Calculated properties

| Crystal | System | Method | Remark | Thermochemical threshold energy at 0 K [eV] |
|---|---|---|---|---|
| dissociative electron attachment to gas-phase Al(O2CH) giving Al⁻ + O2CH | - | B2GP-PLYP-D3(BJ)//ωB97X-D3(BJ) | not checked against measurements | 5.19 |
| the gas-phase ion-pair formation e⁻ + Ti(O)H2 → TiH2⁺ (rearranged) + O⁻ + e⁻ | - | B2GP-PLYP-D3(BJ)//ωB97X-D3(BJ) | not checked against measurements | 12.67 |
| gas-phase ion-pair formation e⁻ + AlMe(OSiMe3) → AlMe⁺ + OSiMe3⁻ + e⁻ | - | B2GP-PLYP-D3(BJ)//ωB97X-D3(BJ) | not checked against measurements | 9.06 |
| gas-phase dissociative ionization e⁻ + TaCl2(OMe) → TaCl2⁺ + OCH3 + 2 e⁻ | - | CCSD(T)//ωB97X-D3(BJ) | not checked against measurements | 12.96 |
| electron-attachment-induced cleavage of vapor-phase WCl3Br into neutral WCl2Br and the atomic chlorine anion | - | r2SCAN-D4//ωB97X-D3(BJ) | not checked against measurements | 0.47 |
| gas-phase dissociative electron attachment e⁻ + RuCpMe(CO) → RuCp(CO)⁻ + CH3 | - | r2SCAN-D4//ωB97X-D3(BJ) | not checked against measurements | 1.06 |
| gas-phase ion-pair formation e⁻ + SiH2F(NsBu2) → SiH2F⁻ + NsBu2⁺ (rearranged) + e⁻ | - | B2GP-PLYP-D3(BJ)//ωB97X-D3(BJ) | not checked against measurements | 7.30 |
| gas-phase ion-pair formation e⁻ + tBuCOOH → (CH3)2CC(O)OH⁺ (rearranged) + CH3⁻ + e⁻ | parent molecule: pivalic acid | PBE0-D3(BJ)//ωB97X-D3(BJ) | not checked against measurements | 10.38 |
| the gas-phase dissociative electron attachment e⁻ + SiFClI2 → SiFI2⁻ + Cl | - | PBE0-D3(BJ)//ωB97X-D3(BJ) | not checked against measurements | 1.43 |
| dissociative attachment of a free electron to ZrH2F2 (gas phase, products ZrH2F⁻ and F) | - | B2GP-PLYP-D3(BJ)//ωB97X-D3(BJ) | not checked against measurements; a ground state's spin is unsure | 6.24 |
| gas-phase dissociative ionization e⁻ + SbH2(OEt) → SbH2⁺ + OEt + 2 e⁻ | - | ωB97M-V//ωB97X-D3(BJ) | not checked against measurements; a structure keeps a stray imaginary mode | 11.29 |
| the gas-phase dissociative electron attachment e⁻ + SiF(NH2)3 → Si(NH2)3⁻ + F | - | CCSD(T)//ωB97X-D3(BJ) | not checked against measurements | 6.29 |
| dissociative electron ionisation of an isolated PH molecule into P⁺, neutral H and 2 outgoing electrons | - | r2SCAN-D4//ωB97X-D3(BJ) | not checked against measurements | 13.72 |
| gas-phase ion-pair formation e⁻ + SiF2(OtBu) → SiF(OtBu)⁺ + F⁻ + e⁻ | - | B2GP-PLYP-D3(BJ)//ωB97X-D3(BJ) | not checked against measurements | 10.13 |
| gas-phase electron-impact dissociative ionization HfCl2Br + e⁻ → Cl⁺ + HfClBr + 2e⁻ | - | B2GP-PLYP-D3(BJ)//ωB97X-D3(BJ) | not checked against measurements | 18.09 |
| dissociative electron attachment to gas-phase In(O2CH) giving In⁻ + O2CH | - | r2SCAN-D4//ωB97X-D3(BJ) | not checked against measurements; an atom's spin-orbit lowering may be too small | 3.79 |
| gas-phase ion-pair formation e⁻ + EtCOMe → CH3C(O)CH2⁺ (rearranged) + CH3⁻ + e⁻ | parent molecule: 2-butanone | CCSD(T)//ωB97X-D3(BJ) | not checked against measurements | 10.26 |
| gas-phase ion-pair formation e⁻ + ZrCl3(NHMe) → ZrCl2(NHMe)⁺ + Cl⁻ + e⁻ | - | PBE0-D3(BJ)//ωB97X-D3(BJ) | not checked against measurements | 8.34 |
| Br⁺ + Bi + 2e⁻ channel in the electron ionization of gas-phase BiBr | - | CCSD(T)//ωB97X-D3(BJ) | not checked against measurements | 14.15 |
| gas-phase dissociative electron attachment e⁻ + Rh(allyl)(CO)3 → Rh(CO)3⁻ + allyl | - | PBE0-D3(BJ)//ωB97X-D3(BJ) | not checked against measurements | -0.11 |
| the gas-phase dissociative ionization e⁻ + SrH2 → SrH⁺ + H + 2 e⁻ | - | B2GP-PLYP-D3(BJ)//ωB97X-D3(BJ) | not checked against measurements | 7.54 |
| dissociative attachment of a free electron to InBrI (gas phase, products InBr⁻ and I) | - | ωB97M-V//ωB97X-D3(BJ) | not checked against measurements | 0.29 |
| reaction GeHFCl2(g) + e⁻ → GeHCl2⁺(g) + F⁻(g) + e⁻ | - | r2SCAN-D4//ωB97X-D3(BJ) | not checked against measurements | 10.19 |
| gas-phase dissociative electron attachment e⁻ + SiCl2(NEt2) → SiCl(NEt2)⁻ + Cl | - | PBE0-D3(BJ)//ωB97X-D3(BJ) | not checked against measurements | 2.53 |